DFT results

famatinite-type Cu3AsSe4 / DFT-r2SCAN / square root of the per-axis mean-square displacement (MSD) of Cu at 0 K 0.052 Å / square root of the per-axis mean-square displacement (MSD) of As at 0 K 0.042 Å / square root of the per-axis mean-square displacement (MSD) of Se at 0 K 0.044 Å
orthorhombic PtGeSe [Pca21], electron transport / HSE06+SOC / thermoelectric power (TEP) at 600 K with doping of 1e+18 per cubic centimetre -481 uV/K / thermoelectric power (TEP) at 600 K with doping of 1e+19 per cubic centimetre -291 uV/K / thermoelectric power (TEP) at 600 K with doping of 1e+20 per cubic centimetre -135 uV/K / thermoelectric power (TEP) at 600 K with doping of 1e+21 per cubic centimetre -61 uV/K